{"formula": "interstitial oxygen near the interface between amorphous HfO₂ and the underlying amorphous In₂O₃", "case": "1.0 Å from interface 1 in the amorphous In₂O₃ layer, with 1 Hf and 2 In nearest neighbors at charge +2 versus 2 Hf and 2 In at charge -2", "xc": "HISS", "remark": "one site in one model; the defect moves or rebonds away from this site; not converged with the cell's size; the same calculation in HSE06 missed its lab check", "transition level above valence band of amorphous In2O3 (+2/0) [eV]": 1.67}